First-principles data

atomic hydrogen incorporated interstitially just below the Si-terminated (021) facet of ZrSi2, axes c < a < b, 1.6 H atoms/nm², most stable site 2.58 to 5.16 Å deep by rev-vdW-DF2 => H height above the topmost atoms of the clean surface -3.78 Å, minimum H–Si interatomic distance 1.66 Å, minimum H–Zr interatomic distance 2.07 Å, q_Bader(H) -0.62 e